Computed values

formula & symmetry & system & theory & remark & specific surface energy [J/m2] \\
\hline
W4Ti3C7(01-12) & R-3m & - & r²SCAN & - & 3.07 \\
La2Si2As2P3H(10-1) & P2_1 & - & GGA-PBEsol & - & 0.67 \\
NbSbF10 & P-1 & (111) surface & r2SCAN+rVV10 & - & 0.14 \\
(SF3)(BF4) & I222 & (101) surface & r2SCAN+rVV10 & - & 0.06 \\
Mo2V2C3(100) & I4/mmm & - & r²SCAN & - & 1.71 \\
VSe(20-21) & P6_3/mmc & - & r²SCAN & may be polar & 1.18 \\
NbTa3Tl2O11(010) & C222_1 & - & r²SCAN & - & 0.73 \\
In3Te & R-3m & (0001) surface & r2SCAN+rVV10 & - & 0.51 \\
SrLi2O(112) & P4/nmm & - & r²SCAN & - & 0.56 \\
Al2GaTc3Si3(013) & Pmmn & - & r²SCAN & may be polar & 2.13 \\
ScTiO3 & Cc & (31-1) surface & r²SCAN & - & 1.44 \\
Zn4Au3Rb3(10-10) & P-3m1 & - & DFT-LDA & perhaps lowered by a distortion & 0.62 \\